Compound  Symmetry  Case  Functional  Remark  Result
ruthenium metal  P63/mmc, No. 194  (01-16) surface, vicinal to (0001), no surface reconstruction  RPBE on rescaled PBEsol geometries  not checked against measurements  specific surface energy 2.7 J/m²
amorphous Al2O3 with 7.2 OH/nm²  -  iodoethane adsorbed, 1.11 nm² surface unit cell  transition-state theory on HSE06-D3(BJ)//r2SCAN+rVV10  not checked against measurements; one patch of a glass that a learned potential made; the slab has a lower form  Arrhenius parameter Ea of molecular desorption at 250 °C 0.66 eV; log10 of the molecular desorption rate constant in s⁻¹ at 150 °C 8.5; log10 of the molecular desorption rate constant in s⁻¹ at 250 °C 10.1; log10 of the molecular desorption rate constant in s⁻¹ at 350 °C 11.1; log10 of the molecular desorption rate constant in s⁻¹ at 450 °C 11.8
wurtzite-type GaN with ytterbium substituted on 4.17% of the cation sites  -  stress-free, single Ga46Yb2N48 special quasirandom structure, collective polarization reversal through the hexagonal-BN-like intermediate  r2SCAN+rVV10  -  mean anion displacement relative to the cations 1.273 Å; Z* of an anion averaged over its travel -2.97 e
amorphous HfO2 with 6.7 OH/nm²  -  reaction Hf(NMe2)4 → HfC8H24N4(H)* (in which the surface's O-H bond parts, with what it took from the surface in brackets; Hf(NMe2)4 = tetrakis(dimethylamido)hafnium) at a full inhibitor layer of methanethiol (bound by MeSH + OH* → CH3S* + H2O; 3.3 per nm²), 1.19 nm² surface unit cell  HSE06-D3(BJ)//r2SCAN+rVV10  not checked against measurements; from a constrained structure, not a true saddle; one patch of a glass that a learned potential made  ΔETS (vs. separated reactants) -1.35 eV; shift of the transition-state energy by the inhibitor, inhibited less uninhibited surface, each at its best site 1.13 eV